First-principles data

compound  symmetry  functional  result
RaBeH$_4$  Ama2, no. 40  r²SCAN  average Bader volume of Ra 31.7 Å^3; average Bader volume of Be 2.2 Å^3; average Bader volume of H 13.3 Å^3
La$_2$(CN$_2$)$_3$  R$\bar{3}$c, no. 167  r²SCAN  ΔE(VB1–VB2) 0.00 eV
KCuUTe$_3$  Cmcm, no. 63  r2SCAN+rVV10 shifted to the HSE06 gap  calculated absorption onset relative to the band gap 0.42 eV; direct-transition absorption onset at α = 10 × 10⁴ cm⁻¹ 2.12 eV; maximum theoretical PV efficiency for a 0.5-micrometer-thick absorber (direct absorption only) 17.8 %
TiAu$_3$Zn  C2/m, no. 12  r²SCAN  calculated band gap 0.00 eV